* polar orthorhombic (Pca21) HfO2 with La on 6.25% of the cation sites and Nb on 6.25% of the cation sites, (001) film at -2% biaxial strain, one quasi-random Hf28La2Nb2O64 cell, lowest unconstrained path found for polarization reversal in 32 formula units: DFT (LDA) (remark: not checked against measurements) transition-state energy for polarization switching, relative to the initial polar state 32.6 meV per formula unit
* zinc-blende InP, In_P center, charge +1, spin 3/2, about Td symmetry, nucleus: P with 4 In at 2.55 to 2.56 Å, 8.38 Å from the atom with the most spin, mean of 12 alike: r2SCAN on HSE06 geometries site spin magnetisation (Voronoi-cell integration) 0.017 electrons